tetragonal hafnium germanate (HfGeO₄) (P4/mmm, #123) by HSE06 hybrid DFT -> calculated smallest direct gap 0.683 eV
SiP2O7 (P63/m), +1.5% biaxial strain in the (0001) plane by DFT (PBEsol) -> calculated smallest direct gap 5.875 eV